With r2SCAN meta-GGA, we obtain for In2Au4BiSb (space group Pmm2) a volume of 24 Å³ per atom. Calculations on the (100) facet of tetragonal Sr2CoOsO6 (5.5 Å thin film) with HSE06 hybrid DFT yield a largest spin moment on one atom of 2.854 μB. With DFT (PBEsol), we obtain for the (110) facet of Ba2Zr3O8 (space group C2/m) (11.5 Å thin film) a surface energy of 0.8 J/m². Calculations on the point defect Zn(Pt) in Hf4PtPd (space group P4/mmm) (1 of 4 replaced) with r2SCAN meta-GGA yield a substitution energy of 1.9 eV. With HSE06 hybrid DFT, we obtain for the point defect Va(Sb)^{0} in ordered AlP0.8Sb0.2 (space group I-4) (40-atom simulation cell, with respect to the elemental phases) a formation energy of 4.0 eV. Calculations on the point defect Va(N)^{0} (site 6 of 7) in Hf2Zr4TiN7 (space group Cm) (calculated in a cell of 42 atoms) with HSEsol yield a density of states within about 0.4 eV of the Fermi level of 0.298 states/eV per atom. Calculations on a (010)-cut slab of La3Au2As4 (thickness ≈ 8 Å, indices referred to the ordered cell, Bi substituted for the outermost As) with r2SCAN meta-GGA yield a calculated band gap of 0.0 eV. Calculations on Au3Ag2In (space group P-6m2) with DFT (PBEsol) yield a volume of 18 Å³ per atom. With DFT (PBEsol), we obtain for SrTlO2Br (space group P21/m) a bulk modulus of 39 GPa. Calculations on Mg3Y3PtGa2 (space group P31m) with HSE06 hybrid DFT yield a density of states within about 0.4 eV of the Fermi level of 0.578 states/eV per atom. Calculations on the (100) surface of Nb8Co (space group I4/mmm) (9.6 Å film) with r2SCAN meta-GGA yield a density of states within about 0.2 eV of the Fermi level of 0.989 states/eV per atom, a spin polarisation near the Fermi level of 3.37 % and a largest spin moment on one atom of 1.664 μB. With DFT (PBEsol), we obtain for the point defect Si(In) in InGa5P6 (space group R3) (1 of 4 replaced) (remark: doubtful) a substitution energy of 0.8 eV. Calculations on Ti2TaFe (space group P4/mmm) with PET-OMat-S (machine-learned potential) yield a shear modulus (Hill average) of 59.12 GPa, a Young's modulus (Hill average) of 157.6 GPa, an elastic constant C11 of 269.2 GPa, an elastic constant C12 of 104.1 GPa, an elastic constant C13 of 118.2 GPa and an elastic constant C33 of 204.5 GPa. With HSEsol, we obtain for the (100) facet of Ti5Au2Al (space group I4/mmm) (10.0 Å thin film) a density of states within about 0.2 eV of the Fermi level of 0.625 states/eV per atom. Calculations on the (100) facet of RbAgO2 (space group C2/c) (16.3 Å thin film) with MACE-MPA-0+D3(BJ) (machine-learned potential) yield a surface energy of 0.6 J/m². With vdW-DF3-opt1, we obtain for Nb3Mo3CuAl (space group R3) a density of states within about 0.4 eV of the Fermi level of 1.096 states/eV per atom.